DFT results

SevenNet-0 (machine-learned potential) run on UZn2Ge2 (space group No. 139) (remark: without LO-TO splitting) finished: maximum zone-center phonon frequency (no LO-TO splitting) = 247 1/cm